Formula	System	Theory	Remark	C 1s CLS (reference: C bonded to 3 H and O in gas-phase MeOH) [eV]
SiO2 (amorphous, dried, strained and exposed Si, free OH: 1.4/nm²)	C atom (bonded to 3 H and O) of intact adsorbed MeOH, coverage = 0.69/nm2	PBEsol ΔSCF on r2SCAN+rVV10 geometries	not checked against measurements; one small patch, and a learned potential made the glass; the surface is metastable, as it has a lower form	1.13